compound; space group; system; theory; result
Ti7IrSi8; Pm; -1% biaxial strain in the (001) plane; DFT (PBE); DOS near E_F (about ±0.4 eV) 0.490 states/eV per atom
LaY₂LuO₆; No. 6; +6.75% shear strain between [001] and [010]; DFT (PBEsol); calculated bandgap 3.89 eV
MgCuO₂; No. 8; -; MACE-MPA-0 (machine-learned potential); bulk modulus 119 GPa
NbRu₂Ag; No. 225; -; DFT (PBEsol); "DOS near E_F (about ±0.2 eV) 1.219 states/eV per atom; mean carrier speed at the Fermi energy 3.314 10⁵ m/s"